Calculated properties

| crystal | space group | system | functional | ΔE_sub [eV] |
|---|---|---|---|---|
| tetragonal AgCd2TlS4 | No. 121 | O incorporated on the S sublattice, on 1 of 16 sublattice sites | r²SCAN+D3(BJ) | -0.22 |